First-principles data

Sc6Fe16Ga7Si [Fm-3m, No. 225] was studied in r2SCAN, Reuss's bound at 300 K, where its BR (300 K, r2SCAN) equals 108.1 GPa. Mg6GaO8 [Fm-3m, No. 225] was studied in r2SCAN, Reuss's bound at 300 K, where its BR (300 K, r2SCAN) equals 138.6 GPa. Within r2SCAN, Reuss's bound at 300 K, C15 HfCo2 [Fd-3m] is found to have a BR (300 K, r2SCAN) of 176.3 GPa. In the lab, it shows a bulk modulus of 167 GPa. 2H-Si was studied in r2SCAN, Reuss's bound at 300 K, where its BR (300 K, r2SCAN) equals 95.0 GPa. When Si (cubic) is measured, the bulk modulus is 97.8 GPa (single crystal, 293 K, from single-crystal elastic constants). Ga3Si6P3N16 [P1, No. 1] was studied in r2SCAN, Reuss's bound at 300 K, where its BR (300 K, r2SCAN) equals 216.1 GPa. Within r2SCAN+rVV10, Reuss's bound at 300 K, W4Al3B4 [Immm, No. 71] is found to have a BR (300 K, r2SCAN) of 250.2 GPa. rhombohedral Ca3SiO5 was studied in r2SCAN, Reuss's bound at 300 K, where its BR (300 K, r2SCAN) equals 102.6 GPa. Li4ZnP2 [I2_12_12_1, No. 24] was studied in r2SCAN+rVV10, Reuss's bound at 300 K, where its BR (300 K, r2SCAN) equals 46.5 GPa. Within r2SCAN, Reuss's bound at 300 K, CrZrV2O6 [R3, No. 146] is found to have a BR (300 K, r2SCAN) of 196.1 GPa. BeBO3 [P21/c] was studied in r2SCAN, Reuss's bound at 300 K, where its BR (300 K, r2SCAN) equals 58.4 GPa. MnGeO4 [Pmn2_1, No. 31] was studied in r2SCAN, Reuss's bound at 300 K, where its BR (300 K, r2SCAN) equals 239.3 GPa.